With LAK, we obtain for the (010) surface of demicheleite-(I) (BiSI) (space group Pnma) (4.2 Å film) an ionization potential (IP) of 6.66 eV. Experimentally, BiSI (Pnma) has an ionisation energy of 6.1 eV (approximate; BiOI contamination observed on sample surface).
With GGA-PBE, we obtain for the chalcopyrite lithium indium ditelluride (110) surface (slab thickness = 13.8 Å) an ionization potential (IP) of 5.60 eV.
Calculations on the In6P5As (010) surface (space group No. 8) (slab thickness = 6.3 Å) with GGA-PBEsol yield an ionization potential (IP) of 5.11 eV.
With GGA-PBEsol, we obtain for the hexagonal tungstia (11-20) surface (space group No. 191) (slab thickness = 12.3 Å) an ionization potential (IP) of 6.51 eV.
With revPBE, we obtain for the (110) surface of NaH (space group Fm-3m) (8.5 Å film) an ionization potential (IP) of 3.97 eV.
Calculations on a nanosheet of MgSn2O3 (space group No. 12) (1L) with PBE+D3(BJ) yield an ionization potential (IP) of 4.86 eV.
With GGA-PBEsol, we obtain for a (11-20) slab of ordered Ga0.5Al0.5N (approximately 8 Å thick, with B on the outermost Ga sites) an ionization potential (IP) of 5.37 eV.
With HSE06@PBE, we obtain for the (010) surface plane of barium selenite (BaSeO3) (space group No. 11) (slab thickness = 8.5 Å) an ionization potential (IP) of 6.99 eV.
With RPBE+D3, we obtain for the (10-10) surface of wurtzite CdTe (space group P63mc) (7.9 Å film) an ionization potential (IP) of 5.18 eV. In experiments on CdTe (F-43m), the ionisation energy is 5.8 eV.
Calculations on the (010) surface of Al3PAsSb (space group Imm2) (4.1 Å film) with GGA-PBE yield an ionization potential (IP) of 5.02 eV.
With PBE+D3(BJ), we obtain for a nanosheet of gallium germanium telluride (GaGeTe) (space group No. 166) (1L) an ionization potential (IP) of 5.00 eV.
Calculations on the Zn3S2Se (11-20) surface (space group No. 160) (slab thickness = 5.8 Å) with GGA-PBEsol yield an ionization potential (IP) of 6.03 eV.
Calculations on the (110) surface of Li2SiO3 (space group Cmc21) (13.7 Å film) with r2SCAN+D4 yield an ionization potential (IP) of 7.13 eV.
With PBE+D3(BJ), we obtain for a nanosheet of Ga6SeS5 (remark: doubtful) an ionization potential (IP) of 5.94 eV.
Calculations on a nanosheet of sodium hexachloroniobate(V) (NaNbCl6) (space group No. 14) (1L) with DFT-LDA yield an ionization potential (IP) of 7.78 eV.
Calculations on the (100) surface of TiO2(B) (space group C2/m) (11.7 Å film) with HSE yield an ionization potential (IP) of 8.56 eV. In the lab, TiO2 (anatase, I41/amd) shows an ionisation energy of 7.3 eV (valence band maximum relative to vacuum).
With GGA-PBEsol, we obtain for the Ga2NAs (11-20) surface (space group No. 160) (slab thickness = 7.2 Å) an ionization potential (IP) of 4.92 eV.
Calculations on the (100) surface plane of silicon(IV) oxide (SiO2) (space group No. 141) (slab thickness = 3.5 Å) with PBE+D3 yield an ionization potential (IP) of 8.04 eV. Experiment gives SiO2 (amorphous) an ionisation energy of 9.4 eV.
Calculations on the zinc-blende Sn0.5Ge0.5 (110) surface (8.7 Å film with H-terminated surfaces) with HSE yield an ionization potential (IP) of 4.83 eV.
Calculations on the ordered Cs0.5Rb0.5Cl (10-10) surface (space group No. 164) (slab thickness = 16.0 Å) with GGA-PBEsol yield an ionization potential (IP) of 6.28 eV.
Calculations on the Cd3SeTe2 (11-20) surface (space group No. 156) (slab thickness = 6.7 Å) with PW91 yield an ionization potential (IP) of 5.32 eV.
With GGA-PBEsol, we obtain for the orthorhombic perovskite sodium magnesium trifluoride (001) surface (slab thickness = 8.0 Å) an ionization potential (IP) of 7.97 eV.
Calculations on the GaAlO3 (0001) surface (space group No. 148) (slab thickness = 4.4 Å) with GGA-PBE yield an ionization potential (IP) of 5.94 eV.
With WC, we obtain for the zinc-blende boron monophosphide (110) surface (space group No. 216) (slab thickness = 8.0 Å) an ionization potential (IP) of 5.50 eV.